First-principles data

Task: estimate the LDA result for trigonal CrCo3Sb4 [P-3m1, No. 164] (parallel magnetic moments).
Answer: density of states within about 0.4 eV of the Fermi energy 0.712 states/eV per atom, DOS spin polarization near E_F 3.06 % and highest spin moment of any atom 2.539 μ_B

Task: estimate the PBEsol+SOC result for orthorhombic Fe3Pd5 [Cmmm, No. 65] (spin polarization neglected).
Answer: density of states within about 0.4 eV of the Fermi energy 2.188 states/eV per atom

Q: What does PBEsol give for cubic CaLaLiIn [P-43m, No. 215]?
A: The density of states within about 0.4 eV of the Fermi energy is 0.892 states/eV per atom and the total energy with respect to the F-43m-ordered phase is 25.77 meV/atom.

Q: What does PBEsol give for trigonal Ni5Cu7 [P3m1, No. 156] (under biaxial strain of -2.4% in the (0001) plane)?
A: The density of states within about 0.4 eV of the Fermi energy is 0.914 states/eV per atom, the DOS spin polarization near E_F is -30.42 %, the highest spin moment of any atom is 0.418 μ_B, the E(ε) − E(0) is 17.32 meV/atom and the average of the two in-plane principal stresses (tension taken as positive) is -10.88 GPa.

Task: estimate the optPBE-vdW result for tetragonal YLuCu4O8 [I-4, No. 82].
Answer: density of states within about 0.4 eV of the Fermi energy 0.388 states/eV per atom, DOS spin polarization near E_F 28.02 % and highest spin moment of any atom 0.239 μ_B

Task: estimate the r2SCAN+SOC result for tetragonal Gd3AlO [P-4m2, No. 115].
Answer: density of states within about 0.4 eV of the Fermi energy 0.518 states/eV per atom, highest spin moment of any atom 6.911 μ_B and maximum absolute site-resolved orbital moment m_orb 0.015 μ_B

Q: What does PBEsol give for trigonal TiTa3Si2C6 [P3m1, No. 156]?
A: The density of states within about 0.4 eV of the Fermi energy is 0.264 states/eV per atom.

Q: What does HSEsol give for Co2AgCu [P4mm] (remark: doubtful: the cells may be in different spin or electronic states, so their differences needn't come from the stated change)?
A: The density of states within about 0.4 eV of the Fermi energy is 0.394 states/eV per atom, the DOS spin polarization near E_F is -43.72 % and the highest spin moment of any atom is 2.067 μ_B.